Crystal & Case & Theory & Remark & Result \\
\hline
GaN (0001) growth surface, 2×2, with N adatoms and H surface coverage & neutral Sc atom on Ga's site, 1.05 nm² cell & HSE06-D3(BJ)//r2SCAN+rVV10 & r2SCAN+rVV10 missed its lab check & segregation energy from the fifth atomic layer to the top atomic layer (a covered site) (negative if favourable) 0.78 eV; segregation energy from the fifth atomic layer to the top atomic layer (a site that bears an adatom) (negative if favourable) -0.69 eV; ΔE_seg from the 5th to the 3rd atomic layer (negative favours segregation) -0.60 eV \\
H-covered (000-1) surface of GaN & neutral C atom on N's site, H on three top atoms in four, 1.05 nm² cell & r2SCAN+rVV10 & this method missed its lab check; the polar slab has an unscreened field & segregation energy from the fifth atomic layer to the top atomic layer (a covered site) (negative if favourable) -0.52 eV; segregation energy from the fifth atomic layer to the top atomic layer (a threefold site) (negative if favourable) -0.79 eV; ΔE_seg from the 5th to the 3rd atomic layer (negative favours segregation) -0.26 eV \\
H-covered GaN(0001) & neutral In atom on Ga's site, H on three top atoms in four, 1.05 nm² cell & HSE06-D3(BJ)//r2SCAN+rVV10 & r2SCAN+rVV10 missed its lab check & segregation energy from the fifth atomic layer to the top atomic layer (a covered site) (negative if favourable) -0.41 eV; segregation energy from the fifth atomic layer to the top atomic layer (a threefold site) (negative if favourable) -0.15 eV; ΔE_seg from the 5th to the 3rd atomic layer (negative favours segregation) 0.02 eV \\
H-covered GaN(0001)-2×2 with N adatoms & neutral B atom on Ga's site, 1.05 nm² cell & r2SCAN+rVV10 & this method missed its lab check & segregation energy from the fifth atomic layer to the top atomic layer (a covered site) (negative if favourable) -0.57 eV; ΔE_seg from the 5th to the 3rd atomic layer (negative favours segregation) -0.22 eV \\